DFT results

Within r²SCAN+rVV10, the reaction SiH2* → SiH* + H* (decomposition of an adsorbed fragment; the group's H moves to a surface Si atom that is two bonds from its site) bridging the two atoms of one dimer (Si and Si) on otherwise adsorbate-free Si(001) 2×1 surface with one C atom in the subsurface directly under the adsorption site (2.36 nm² supercell) is found to have a H–Si distance for the bond formed in the reaction, in the product of 1.50 angstrom. an N vacancy in the near-interface region of Si3N4 on polar-face Al0.25Ga0.75N (2.3 Å from the N-face Al0.25Ga0.75N (000-1) interface (interface 2) into the amorphous Si3N4, bonded to 3 Si, E_F at the Al0.25Ga0.75N VBM, N2-molecule reservoir) was studied in HSE06 hybrid DFT (remark: one site in one model; the defect moves or rebonds away from this site; a lower state of another sort isn't counted; not converged with the cell's size; not checked against measurements), where its formation energy of the +2 charge state equals -2.13 eV. Within LC-ωPBE-D3(BJ)/SMD//B3LYP-D4, the aqueous cleavage of the Hf-N bond of Hf(NH2)3-NHHf(NH2)3 (a cluster model of a nitrogen-rich nitride of Hf) by acid hydrolysis with H3O⁺ (3 further explicit waters, etchant at 1 mol/L, hydrolysis) (remark: this method missed its lab check; includes the metal's uptake of water; the metal may hold too few waters; forms with a further bridge, which can be much lower, were left out) is found to have a Gibbs energy change ΔG for forming the prereaction complex from the separated reactants at 25 °C of -502.7 kJ mol⁻¹, a free energy barrier to Hf–N bond breaking measured from the isolated reactants at 25 °C of -466.8 kJ mol⁻¹ and a ΔG_PC relative to isolated reactants (T = 25 °C) of -481.0 kJ mol⁻¹. An Al atom (in C2H6Al; bonded to 2 C, and to O of the surface) of the adsorbed product of the step O-SiMe3* + Al2Me6 → O-Al2Me5* + SiMe4 (earlier: SiMe3(NMe2) binds at O-H and loses NMe2 as HNMe2) on hydroxylated α-cristobalite SiO2(101) (single silanols, 4.9 OH/nm²) (adsorbed at an areal density of 0.61/nm²) was studied in HSE06 ΔSCF on r²SCAN+rVV10 geometries (remark: not checked against measurements; the product may have lower forms), where its core-level Al 2p3/2 binding-energy shift (relative to Al bonded to 4 C in gaseous Al2Me6) equals -0.03 eV. La3Tl5 [Cmcm, #63] (r2SCAN-relaxed structure, b < a < c) was studied in r2SCAN meta-GGA, where its ballistic-limit conductance per cross-sectional area, current crossing the (111) plane equals 0.229 ×10¹⁵ S/m². Within RPBE//rev-vdW-DF2, SiCl3I* dissociation into SiCl2I* and Cl* on the Si-terminated C49-TiSi2(021) surface (a < c < b) (remark: not checked against measurements; the surface itself rearranges; a bond is so stretched that an adsorbate may be little more than its pieces) is found to have a ΔE_rxn (species adsorbed separately) of -0.38 eV. MoO2Cl2 adsorbed on a full inhibitor layer of trimethoxy(propyl)silane (bound by Si(nPr)(OMe)3 + H* → SiC5H13O2* + CH4O; 1.8 per nm²) on TiN(111), with a full layer of O in the places of the next N, and H on one O in three (1.62 nm² cell) was studied in transition-state theory on optB88-vdW//r²SCAN+rVV10 (remark: not checked against measurements; the adsorbed precursor is ionized, so this holds only at about one per cell; with estimated vibrations), where its Arrhenius activation energy for molecular desorption (400 °C) equals 0.79 eV, its log10(k_des/s⁻¹) for molecular desorption at 250 °C equals 8.7, its log10(k_des/s⁻¹) for molecular desorption at 400 °C equals 10.5 and its log10(k_des/s⁻¹) for molecular desorption at 550 °C equals 11.5. Within r²SCAN+rVV10, InMe3 adsorbed on aminated monoclinic HfO2(001), with 3.8 bridging NH2 and 3.8 bridging OH per nm² (molecular adsorbate, areal density 0.95 nm⁻²) (remark: not checked against measurements; the surface is metastable, as it has a lower form) is found to have a binding energy to the surface (negative if bound) of -1.17 eV. Within BEEF-vdW on rescaled rev-vdW-DF2 geometries, Cl in place of one Si atom 4.2 Å below the Si-terminated TaSi2(10-12) surface (remark: the same calculation in rev-vdW-DF2 missed its lab check on pure metals) is found to have a formation energy of substitutional Cl on the Si site relative to HCl(g) − 1/2 H2(g) and Si(s) of 3.63 eV. SiI3N(C(CH3)(NCH3))(CH3) adsorbed on Si-terminated MnP-type RhSi(011) (axes b < a < c) was studied in r²SCAN+rVV10//rev-vdW-DF2 (remark: the same calculation in rev-vdW-DF2 missed its lab check on binding energies; a lower, chelated state may have been missed), where its ΔG_ads (harmonic approximation, 200 °C, 10 Pa) equals 0.00 eV, its ΔG_ads (harmonic approximation, 300 °C, 10 Pa) equals 0.34 eV and its ΔG_ads (harmonic approximation, 400 °C, 10 Pa) equals 0.67 eV. Within transition-state theory on optB88-vdW//r²SCAN+rVV10, HfCl4 adsorbed on a full inhibitor layer of hexanethiol (bound by HexSH → C6H13S* + ½ H2; 6.1 per nm²), less one molecule per cell, on clean Cu(111) (surface cell area 1.48 nm²) (remark: not checked against measurements; with estimated vibrations) is found to have an Arrhenius activation energy for molecular desorption (250 °C) of 0.54 eV, a log10(k_des/s⁻¹) for molecular desorption at 150 °C of 10.0, a log10(k_des/s⁻¹) for molecular desorption at 250 °C of 11.3 and a log10(k_des/s⁻¹) for molecular desorption at 350 °C of 12.1. Within PBE0-D3(BJ), the gas-phase reaction Nb(CH3)3Cl2 → Nb(CH3)2Cl2 + CH3 (remark: not checked against measurements) is found to have a heat of reaction, ΔH, at 298 K of 189.3 kJ mol⁻¹ and an entropy change on reaction at a temperature of 298 K and a pressure of 1 bar of 177 J/(mol K). Within DD-PBE0 on HSE06 geometries, a substitutional Ga impurity at the Si site in beta-Si3N4 (charge 0, spin 1/2, about Cs symmetry, nucleus: Si with 4 N at 1.72 to 1.74 Å, 4.22 Å from the atom with the most spin, mean of 2 alike) is found to have an atomic spin population (Voronoi partitioning) of 0.000 electrons. Nb on Mg's site in MgO [Fm-3m] (neutral, 3 unpaired electrons, 1e20 defects/cm³) was studied in PBEsol (partly with r²SCAN force constants) + T-matrix and Boltzmann transport (remark: the same calculation in r2SCAN missed its lab check; leaves out scattering by the defect's spin or reorientation), where its κ_ph at T = 200 K equals 57.7 W m-1 K-1, its κ_ph at T = 400 K equals 30.8 W m-1 K-1 and its κ_ph at T = 600 K equals 20.5 W m-1 K-1. Within RPBE on rescaled r²SCAN geometries, a free-standing 2.11 nm diameter [100] nanowire of Al [Fm-3m, #225] (88 atoms/cell) (remark: not checked against measurements) is found to have a formation energy per atom relative to the parent bulk crystal at 0 K of 0.182 eV/atom and an effective surface energy γ_eff at 0 K (excess energy per nominal area) of 0.93 J m-2. the Cl dopant at the O site of amorphous In-Ga-O with cation ratio In:Ga = 2:1 (site: O, original bonds: In 2.08/2.14/2.15/2.40 Å, Fermi level: CBM, reference states: ½Cl2 and ½O2) was studied in r2SCAN meta-GGA (remark: a learned potential made the glass; not checked against measurements; one site in one model; includes a lasting rearrangement of the glass), where its energy required to form the defect in charge state -1 equals 4.03 eV. Within r²SCAN+rVV10, Al_Sn in free-standing monolayer 1T-SnSe2 (remark: a carrier spreads over the cell; a lower bound, as the guest's own compounds aren't counted; not checked against measurements) is found to have a neutral defect formation energy (Sn-rich, Al from fcc Al) of -0.18 eV and a neutral defect formation energy (Se-rich, Al from fcc Al) of -1.30 eV. Within r²SCAN with semicore states, an O atom (bonded to 1 In, 1 Ga and 1 Zn at 1.78 to 2.07 Å) in reduced-density amorphous InGaZnO4 (ρ = 4.75 g cm⁻³) (pristine structure from quench run 3) (remark: such values missed their lab check; a learned potential made the glass; the sign means little, as η is near 1) is found to have a ¹⁷O quadrupolar coupling constant C_Q of 4.75 MHz. the post-reaction complex of the gas-phase protolysis IrF6 + HCOOH → Ir(HCOO)F5 + HF (2S + 1 = 4) was studied in ωB97X-D3(BJ), where its H–F distance (bond formed in the reaction) equals 0.96 angstrom and its Mayer bond order (MBO) of the H–F bond created during the reaction equals 0.88. An added C atom (bonded to 1 N at 1.37 Å and 5 Ti at 2.08 to 2.24 Å; in the electrode's outer plane) at C on O's site (in the electrode's outer plane) in a stack of TiN(001)/a-HfO2/TiN(001) (+5.2 O/nm²) was studied in r²SCAN ΔSCF (remark: atoms' shifts narrowly missed their lab check; one small model of the interface; the stack has a lower, rebuilt form; includes a wider rearrangement of the stack; atoms move off their sites; the oxide's binding energies are probably too high), where its C 1s core-level binding energy referenced to E_F and calibrated against one experimental peak equals 283.38 eV. Within transition-state theory on r²SCAN+rVV10, Ni/GaN(10-10) (single adatom, bare surface) (remark: this method missed its lab check on barriers; assumes that the spin changes freely along the path; functionals disagree on its spin) is found to have a rate constant k_hop(25 °C) per path, second easiest direction of 5e-11 s⁻¹, a rate constant k_hop(100 °C) per path, second easiest direction of 2.1e-06 s⁻¹, a rate constant k_hop(250 °C) per path, second easiest direction of 0.39 s⁻¹ and a rate constant k_hop(400 °C) per path, second easiest direction of 320 s⁻¹. CH2CHCHCHCCH(a) → CHCHCHCHCCH(a) + H(a) on the Al-terminated (001) face of θ-CuAl2 was studied in harmonic transition-state theory on RPBE//rev-vdW-DF2, where its base-10 logarithm of the forward reaction rate constant in s⁻¹ at 200 °C equals 0.2, its base-10 logarithm of the forward reaction rate constant in s⁻¹ at 300 °C equals 2.5, its base-10 logarithm of the forward reaction rate constant in s⁻¹ at 400 °C equals 4.1, its log10 of the reverse rate coefficient in s⁻¹ per surface site at 300 °C, for unit coverages of the reacting species equals 1.1 and its log₁₀ of the surface reaction probability per collision from the gas phase at 300 °C equals -1.4. the reaction Ru(CH3CH)Cp(CO)2* → RuCp(CO)2* + CH3CH* on Ru(10-15) was studied in harmonic transition-state theory on rev-vdW-DF2 (remark: this method missed its lab check on barriers), where its base-10 logarithm of the forward reaction rate constant in s⁻¹ at 200 °C equals 12.6, its base-10 logarithm of the forward reaction rate constant in s⁻¹ at 300 °C equals 12.5, its base-10 logarithm of the forward reaction rate constant in s⁻¹ at 400 °C equals 12.5 and its log10 of the reverse rate coefficient in s⁻¹ per surface site at 300 °C, for unit coverages of the reacting species equals -0.5. Within scalar-relativistic r²SCAN, an isolated pair of neutral K and Pb atoms (lowest electronic state found, relative to the separate atoms) (remark: not checked against measurements; lacks spin-orbit coupling, which matters here) is found to have a two-body interaction energy at 1 Å separation of 189.6 eV, a two-body interaction energy at 1.1 Å separation of 128.4 eV, a two-body interaction energy at 1.2 Å separation of 88.26 eV, a two-body interaction energy at 1.3 Å separation of 61.21 eV, a two-body interaction energy at 1.4 Å separation of 42.69 eV and a two-body interaction energy at 1.5 Å separation of 29.89 eV. A substitutional P impurity at the O site in cubic Dy2O3 was studied in r2SCAN meta-GGA, where its distance between P and its nearest neighbor O in the +5 charge state equals 1.60 angstrom, its off-center displacement of P (charge state +5) equals 2.37 angstrom, its distance between P and its nearest neighbor O in the +1 charge state equals 1.76 angstrom and its off-center displacement of P (charge state +1) equals 1.45 angstrom. Within RPBE on r²SCAN+rVV10 geometries, one Ag atom on free-standing pristine graphene, at 2% biaxial tension (remark: the same calculation in r2SCAN+rVV10 missed its lab check) is found to have a binding strength at the deepest site, measured from the isolated atom (positive if bound) of -0.25 eV and a transition-state energy for penetration relative to the free atom of 11.24 eV. Within rev-vdW-DF2, the reaction Al(acac)Cl* → Al(acac)* + Cl* on Al/Rh-terminated RhAl(110) (acac: acetylacetonate) (remark: this method missed its lab check) is found to have an activation barrier relative to the adsorbed reactant of 0.49 eV. A free-standing 0.68 nm thick (110) film of Ir [Fm-3m] (5 atomic layers, with 9.5 N atoms/nm² adsorbed in an ordered layer on the top face, 300 K, current along [1-10]) was studied in r2SCAN meta-GGA (remark: not checked against measurements; the adsorbed layer is unstable against desorbing as molecules; for the clean film: magnetic here, unlike the bulk, perhaps spuriously; for the clean film: functionals differ widely on its moments), where its fraction of the adsorbate-free film's ballistic conductance along the same lattice direction equals 0.855. layer of Cl adatoms on the (321) surface of Mo (supercell area of 1.11 nm²) was studied in rev-vdW-DF2 (remark: a forced packing, past saturation), where its work function at an adsorbate density of 16.2 nm⁻² equals 4.86 eV and its average Bader charge per adsorbate at a coverage of 16.2 nm⁻² equals -0.50 e. Within r2SCAN meta-GGA, Zn on B's site at the coherent twin boundary on (111) in BN [F-43m, #216] (rotational twin, defect charge q = -1) is found to have a Q_Bader(Zn), site nearest the fault plane of 1.14 e, a d_min(Zn–X) at the site nearest the fault plane, X = any neighboring atom of 1.817 angstrom, a QTAIM charge of Zn at a site remote from the fault of 1.14 e and a d_NN(Zn) far from the fault of 1.815 angstrom. Within ωB97M-V/SMD//B3LYP-D4, the aqueous cleavage of the Sn-O bond of Sn(CH3)(OH)2-OSn(OH)2CH3 (a cluster model of a tin-oxo resist) by water (helped by NH3) (3 further explicit waters, etchant at 1 mol/L, hydrolysis) (remark: this method missed its lab check; rough, as its top isn't a saddle; the metal has fewer neighbors than in many solids, so may react far more easily than its film; the metal may hold too few waters; ωB97M-V's barriers on metals are below measured ones; forms with a further bridge, which can be much lower, were left out) is found to have an overall free-energy barrier ΔG‡ (25 °C, largest climb from the reactants or any earlier minimum) of 25.4 kJ mol⁻¹ and a decadic logarithm of the Eyring–Polanyi rate per bond in s⁻¹ at 25 °C with etchant at 1 mol dm⁻³ of 8.3. Within harmonic transition-state theory on r²SCAN+rVV10//rev-vdW-DF2, splitting of adsorbed cyclo[CH(SiH2)CHCHCHCH] into adsorbed Cp and adsorbed SiH2 on the Si-terminated (111) facet of CoSi2 (remark: the same calculation in rev-vdW-DF2 missed its lab check on barriers) is found to have a base-10 logarithm of the forward reaction rate constant in s⁻¹ at 200 °C of 10.3, a base-10 logarithm of the forward reaction rate constant in s⁻¹ at 300 °C of 10.8, a base-10 logarithm of the forward reaction rate constant in s⁻¹ at 400 °C of 11.1 and a log10 of the reverse rate coefficient in s⁻¹ per surface site at 300 °C, for unit coverages of the reacting species of 8.1.